Rh3Pt6Zn2Cd [C2/m] by DFT (PBEsol) → volume 14.5 Å³ per atom